Calculated properties

1. orthorhombic BaO3 in Aea2, no. 41, phosphorus incorporated on the oxygen sublattice (P_O) (5-fold site), 8.33% P substitution: HSE06 calculated max. energy gap near E_F 1.955 eV, calculated HOMO-LUMO gap 1.955 eV, total magnetization of the cell 1 Bohr magnetons, largest atomic spin magnetic moment 0.116 Bohr magnetons